bare W(110) surface, reaction [C4H9S]* + Zr(NMe2)4 → NMe2* + [C4H9S]Zr(NMe2)3 (Zr(NMe2)4 = tetrakis(dimethylamido)zirconium) at a full inhibitor layer of butanethiol (bound by BuSH → C4H9S* + ½ H2; 6.1 per nm²), less one molecule per cell,, surface cell area 1.48 nm² / r²SCAN+rVV10 (remark: not checked against measurements; from a constrained structure, not a true saddle; the reference layer relaxed to a lower form) / saddle-point energy relative to the isolated reactants: 4.33 eV / barrier height measured from the adsorbed state: 5.03 eV
amorphous HfO2 with 6.7 OH per 100 Å² of surface, reaction O-H* + HfCl4 → O-HfCl3* + HCl at a full inhibitor layer of isopropanol (bound by iPrOH + OH* → C3H7O* + H2O; 5.0 per nm²), surface cell area 1.19 nm² / HSE06-D3(BJ)//r²SCAN+rVV10 (remark: not checked against measurements; from a constrained structure, not a true saddle; one patch of a glass that a learned potential made) / saddle-point energy relative to the isolated reactants: 1.81 eV / barrier height measured from the adsorbed state: 2.39 eV / inhibitor-induced shift in transition-state energy (inhibited minus uninhibited surface, each at its best site): 3.57 eV
bare Ru(0001) surface, reaction Ru(EtCp)2 → C14H17Ru* + H* (by C-H scission; Ru(EtCp)2 = bis(ethylcyclopentadienyl)ruthenium) at a full inhibitor layer of phenylphosphonic acid (bound by PhPO3H2 → PC6H6O3* + ½ H2; 1.9 per nm²), less one molecule per cell,, surface cell area 1.57 nm² / optB88-vdW//r²SCAN+rVV10 (remark: not checked against measurements) / saddle-point energy relative to the isolated reactants: -1.15 eV / barrier height measured from the adsorbed state: 0.15 eV / inhibitor-induced shift in transition-state energy (inhibited minus uninhibited surface, each at its best site): 0.53 eV / energy change of reaction from isolated reactants to adsorbed products: -1.86 eV
bare Cu(111) surface, reaction [C4H9S]* + TiI4 → I* + [C4H9S]TiI3 at a full inhibitor layer of butanethiol (bound by BuSH → C4H9S* + ½ H2; 6.1 per nm²), less one molecule per cell,, surface cell area 1.48 nm² / rev-vdW-DF2//r²SCAN+rVV10 (remark: not checked against measurements; from a constrained structure, not a true saddle; the top may be a constrained point on the way into the layer) / saddle-point energy relative to the isolated reactants: 1.21 eV